Simulation summary

vdW-DF2 run on monoclinic Lu2TaNbO8 in P2 finished: computed bandgap energy = 3.5 eV
DFT-PBE run on tetragonal VO2 in I4/m, pressure: 10 GPa finished: computed bandgap energy = 0.0 eV [observed: VO2 (phase not stated) at ambient pressure: band gap 0.61 eV (semiconducting phase, from analysis of transport data, electrical measurements)]